rock-salt SnTe | RPA@r2SCAN | total-energy difference E − E_I4/mmm: -64.64 meV atom⁻¹
rhombohedral NbSn in No. 166 | RPA@r2SCAN | total-energy difference E − E_I4/mmm: 91.69 meV atom⁻¹
trigonal Rh$_2$Al$_3$ in No. 164 | AM05 (remark: doubtful: it includes the strain energy of another functional's geometry) | total-energy difference E − E_I4/mmm: 81.97 meV atom⁻¹
cubic XeF$_2$ in No. 225 | HSE06+D3(BJ) (remark: doubtful: it includes the strain energy of another functional's geometry) | total-energy difference E − E_I4/mmm: 1206 meV atom⁻¹
cubic HgF in No. 225 | HSE06+D3(BJ) (remark: doubtful: it includes the strain energy of another functional's geometry) | total-energy difference E − E_I4/mmm: 486.4 meV atom⁻¹
tetragonal Ti$_2$Ag$_3$ in No. 129 | SCAN+rVV10 (remark: doubtful: it includes the strain energy of another functional's geometry) | total-energy difference E − E_I4/mmm: -58.55 meV atom⁻¹
PuGa in P4/mmm | WC (remark: not the ground state; doubtful: it includes the strain energy of another functional's geometry) | total-energy difference E − E_I4/mmm: 12.63 meV atom⁻¹
hexagonal GaSe in No. 194 | LDA (remark: doubtful: it includes the strain energy of another functional's geometry) | total-energy difference E − E_I4/mmm: 92.50 meV atom⁻¹
Pt2CuZn in Fm-3m | RPA@r2SCAN (remark: doubtful: it includes the strain energy of another functional's geometry) | total-energy difference E − E_I4/mmm: -4.33 meV atom⁻¹
rhombohedral TaMo$_6$ in No. 166 | r2SCAN+SOC (remark: doubtful: it includes the strain energy of another functional's geometry) | total-energy difference E − E_I4/mmm: 3.84 meV atom⁻¹